At the r2SCAN level, the (101) surface of EuCr2As2 (I4/mmm) (ending in As over Cr) shows an azimuthally averaged tensile surface stress of 0.4 N/m. At the r2SCAN level, the (100) surface of BaAl2Si2 (Pnma) (ending in half a plane of Ba over Si) shows an azimuthally averaged tensile surface stress of 0.6 N/m. At the r2SCAN level, the (210) facet of CrAl2 (Pnma, No. 62) (outermost layer CrAl2, subsurface CrAl2) shows an azimuthally averaged tensile surface stress of 1.5 N/m. At the r2SCAN level, the (001) facet of MnCoGe (Pnma, No. 62) (outermost layer Mn, subsurface Ge) shows an azimuthally averaged tensile surface stress of 0.5 N/m. According to r²SCAN+rVV10, the (11-2) facet of La6SiP2Se3 (C2/m, No. 12) (outermost layer La6SiP2Se3, subsurface La6SiP2Se3) has an azimuthally averaged tensile surface stress of 1.0 N/m. According to r2SCAN, the (10-10) facet of SmAuSn (P6_3mc, No. 186) (outermost layer AuSn, subsurface 2 Sm) has an azimuthally averaged tensile surface stress of 0.9 N/m. According to r2SCAN, the (110) facet of ZrNi4Ag (F-43m, No. 216) (outermost layer half a plane of Ni, subsurface ZrNi2Ag) has an azimuthally averaged tensile surface stress of 1.9 N/m. At the r2SCAN level, the (010) facet of M'-lutetium tantalate (P2/c, No. 13) (outermost layer 2 O, subsurface Lu) shows an azimuthally averaged tensile surface stress of 1.5 N/m. At the r2SCAN level, the (100) facet of CaPt2O4 (P4_2/mmc, No. 131) (outermost layer half a plane of Ca, subsurface PtO4) shows an azimuthally averaged tensile surface stress of -0.3 N/m. According to r2SCAN, the (0001) facet of Y3As2P (P-3m1, No. 164) (outermost layer half a plane of Y, subsurface As, Y and P) has an azimuthally averaged tensile surface stress of -0.8 N/m. According to r2SCAN, the (110) surface of Hf2AlSi2 (Immm) (ending in half a plane of Al over Si) has an azimuthally averaged tensile surface stress of 1.9 N/m. According to r2SCAN, the (100) facet of CaNiSiN (P4/nmm, No. 129) (outermost layer CaNiSiN, subsurface CaNiSiN) has an azimuthally averaged tensile surface stress of 0.1 N/m.